We ran RPBE on Al substituting for Ru at the coincidence interface of RuAl(110) with Si-terminated 3C-SiC(111) (one antisite atom per 1.64 nm², matched at 13:20 surface cells, rotated by 16.1°, SiC strained by 0.8% and -1.3%) (remark: the same calculation in r2SCAN missed its lab check; an idealized interface, with no sites tried inside the SiC; includes a transfer of charge that parted faces wouldn't have) and found that its Rice–Wang change in the work of separation per antisite atom on the SiC fracture surface (negative if embrittling) is -0.33 eV. We ran DFT (r2SCAN) on Al substituting for Cu at the coincidence interface of Al-terminated θ-CuAl2(001) with N-terminated WC-type TaN(0001) (1.08 nm² per antisite atom, 3:15 surface unit cells, rotation angle 15°, misfit strains of 0.1% and -3.7% taken up by TaN) (remark: this method missed its lab check; an idealized interface, with no sites tried inside the TaN; the conductor would break within itself first; the fracture surfaces are metastable) and found that its Rice–Wang change in the work of separation per antisite atom on the CuAl2 fracture surface (negative if embrittling) is -0.07 eV and its change in work of separation normalised per unit area, antisite on the CuAl2 fracture surface is -0.01 J m⁻². We ran DFT (PBEsol) on substitutional Si on a Mo site at the tetragonal MoSi2(110)/β-Si3N4(0001) coincidence interface (0.53 nm² per antisite atom, 3:1 surface unit cells, rotation angle 29.9°, misfit strains of 3.1% and 2.8% taken up by Si3N4) (remark: the same calculation in r2SCAN missed its lab check; an idealized interface, with no sites tried inside the Si3N4; the two sides sheared, so it depends on the coverage; the fracture surfaces are metastable; includes a transfer of charge that parted faces wouldn't have) and found that its Rice–Wang change in the work of separation per antisite atom on the Si3N4 fracture surface (negative if embrittling) is -0.59 eV.